First-principles data

crystal & space group & theory & remark & E_mix (ref. In2Sc3N5 and In2Sc3P5, both C2/m) [meV per atom] \\
\hline
In2Sc3P3N2 & No. 12 & PET-OMAD-S (machine-learned potential) & doubtful: the cell and its end members may not have kept one structure & 162.4 \\